DFT results

Q: What does HSE06 hybrid DFT give for a Si dangling bond (backed by three O) with B in place of the Si near the interface of SiO2 on Si(110) (4.3 Å into the amorphous SiO2 from interface 2) (remark: one site in one model; not checked against measurements)?
A: The passivation reaction energy (negative if exothermic) exchanging atoms with α-rhombohedral B and Si (Fermi level at mid-gap of Si) is -1.52 eV.